Calculated properties

## W₂MoGe₂Si₄ in Cm, neutral Si antisite on the W site (SiW) (next to 10 Si), supercell size: 27 atoms, reference: pure elements
r2SCAN+SOC results
remark: doubtful: it includes the strain energy of another functional's geometry
E_f: 5.38 eV